First-principles data

Task: estimate the DFT-PBEsol result for ordered Ta<sub>0.5</sub>Nb<sub>0.5</sub>N (No. 187) (uniaxial [11-20] strain of +4.5%).
Answer: volume 10.9 Å³/atom

Q: What does rev-vdW-DF2 give for ordered W<sub>0.5</sub>Mo<sub>0.5</sub>Te<sub>2</sub> (No. 164)?
A: The formation energy is -0.12 eV/atom.